Simulation summary

formula & system & theory & remark & result \\
\hline
amorphous Si₄₄N₆₂H₂₆ (a model of SiN:H at 20 at.% H concentration) & one CH4 molecule, at one cell's lowest site, centred 2.1 Å from the nearest atom of the undisturbed glass, closest contact H to H 1.76 Å, at rest & r2SCAN+rVV10 & the glass is a bond-switching model & Bader charge of the molecule -0.01 e; longest bond length in the molecule 1.090 Å; largest displacement of an atom of the glass 0.23 Å; strain energy of the glass 0.15 eV \\
densified amorphous SiO2 & one CO molecule, at one cell's bottleneck, in a ring of 9 Si and 9 O atoms, centred 2.12 Å from the nearest atom of the undisturbed glass, closest contact C to O 2.38 Å, at the transition state & r2SCAN+rVV10 & the glass is a bond-switching model & Bader charge of the molecule -0.06 e; bond length in the molecule 1.138 Å; largest displacement of an atom of the glass 0.39 Å; strain energy of the glass 0.68 eV \\
amorphous SiCN:H dielectric whose H atomic fraction is 39% (represented by Si₃₆N₂₂C₂₈H₅₄) & one CO molecule, at one cell's lowest site, centred 2.79 Å from the nearest atom of the undisturbed glass, closest contact C to H 2.69 Å, at rest & r2SCAN+rVV10 & the glass is a bond-switching model; for the intact gas, which may also react with the glass & Bader charge of the molecule -0.02 e; bond length in the molecule 1.137 Å; largest displacement of an atom of the glass 0.05 Å; strain energy of the glass 0.00 eV \\
Si₂₂C₂₂O₃₃H₆₆ supercell representing low-k OSG (SiCOH) with one terminal methyl per Si & one HF molecule, at one cell's lowest site, centred 2.32 Å from the nearest atom of the undisturbed glass, closest contacts H to O 1.62 Å and F to H 2.47 Å, at rest & r2SCAN+rVV10 & the glass is a bond-switching model & Bader charge of the molecule -0.05 e; bond length in the molecule 0.960 Å; largest displacement of an atom of the glass 0.38 Å; strain energy of the glass 0.06 eV \\